Simulation summary

anorpiment (As₂S₃) [P1̄], at 1 GPa | HSE06+D3(BJ) | m_e*: 0.68 m₀
ZrS2 [P63mc], +1% biaxial strain in the (0001) plane, other dimensions held | rev-vdW-DF2 | m_e*: 0.69 m₀
C6H14N4O4Se2 [P-1] | rVV10 (remark: doubtful) | m_e*: 3.74 m₀
Pb₂ZrTiO₆ [Pmm2], +1.5% biaxial strain in the (001) plane | LDA (remark: doubtful) | m_e*: 1.03 m₀
Au₂B₂S₂TeSe [C2] | SCAN+rVV10 (remark: doubtful) | m_e*: 0.12 m₀
TlYbF₃ [Pm3̄m] | r2SCAN+rVV10 | m_e*: 0.44 m₀
α-KrF₂ [I4/mmm], at 1.5 GPa | r2SCAN+D3(BJ) | m_e*: 0.99 m₀
Cs₆TeSO₈F₂ [F4̄3m], -3% biaxial strain in the (111) plane | PBEsol | m_e*: 0.88 m₀
C₁₀H₉BrClNO₂ [P2₁], at 2 GPa | r2SCAN+D3(BJ) | m_e*: 3.10 m₀
Cd₄ZnS₅ [R3m] | mBJ | m_e*: 0.25 m₀
Cd4STe3 [P-43m] | HSE06 | m_e*: 0.11 m₀
AuTaBr₆ [R3̄] | r2SCAN | m_e*: 0.80 m₀
Ba₃SeO₆ [R3̄] | SCAN+rVV10 | m_e*: 0.60 m₀
C₃₂H₂₂O₂ [P2₁/c] | r2SCAN+rVV10 (remark: doubtful) | m_e*: 1.89 m₀
CrFCl₂ [Immm] | TASK (remark: doubtful) | m_e*: 1.12 m₀
Cs₂PdF₃Br [Amm2] | TASK (remark: doubtful) | m_e*: 3.62 m₀
C₄Cl₄S₃ [P1̄] | r2SCAN+D3(BJ) (remark: doubtful) | m_e*: 2.21 m₀
C₄H₁₂F₄O₂Se₂Sn₂ [P1̄], +2.4% uniaxial strain along [100] | r2SCAN+D3(BJ) | m_e*: 1.81 m₀
CO₂-III [Cmce] | rev-vdW-DF2 | m_e*: 0.73 m₀
HfO2 [Pbcn] | PBEsol | m_e*: 0.97 m₀
GaAl₅P₅As [P3m1], -3.6% biaxial strain in the (0001) plane, other dimensions held | r2SCAN | m_e*: 0.32 m₀
C5Cl3MnO5Sn [P21/c], -1% biaxial strain in the (001) plane | LDA | m_e*: 1.60 m₀
Ga4C2SSe [I-4], on the lattice of Al4C2SSe | M06-SX | m_e*: 0.30 m₀
Mg₂SiGeO₆ [P1], +1.5% uniaxial strain along [001], other dimensions held | r2SCAN | m_e*: 0.44 m₀